{"formula": "α-iron disilicide", "xc": "DFT (PBEsol)", "formation energy [eV/atom]": -0.51, "lab value": "formation enthalpy -77.8 kJ/mol (tetragonal)"}
{"formula": "orthorhombic Mn2Fe4CoNi4Pd", "sg": "Pmm2", "xc": "PET-OMat-S (machine-learned potential)", "formation energy [eV/atom]": -0.01}
{"formula": "monoclinic ordered Hf0.6Ti0.4S2", "sg": "C2/m", "xc": "PET-MAD-S 1.6+D3(BJ) (machine-learned potential)", "formation energy [eV/atom]": -1.77}
{"formula": "Ta2Ti3WMo10", "sg": "Pmmm", "xc": "HSE06 hybrid DFT", "remark": "doubtful: it includes the strain energy of another functional's geometry", "formation energy [eV/atom]": -0.10}